r2SCAN on HSE06 geometries predicts that a nearest-neighbor N(C)–V(Si) pair in 4H-SiC (4H polytype, charge 0, spin 3/2, on the hexagonal site of C and the quasi-cubic site of Si, about Cs symmetry, nucleus: C with 4 Si at 1.88 to 1.91 Å, 2.92 Å from the atom with the most spin, mean of 2 alike) (remark: a state with opposed spins is lower; not HSE06's ground state; in a test radical the isotropic part was over 25% off the all-electron value) has a ¹³C isotropic hyperfine parameter a_iso of 7.89 MHz and an anisotropic ¹³C HFC A_aniso (A∥ = A_iso + 2A_aniso) of 1.71 MHz.